r2SCAN gives NbBe2N3 (C2/c) a net magnetic moment μ of 0.00 Bohr magnetons per atom. r²SCAN+D3 gives TaHS2 (Cm) a net magnetic moment μ of 0.00 Bohr magnetons per atom.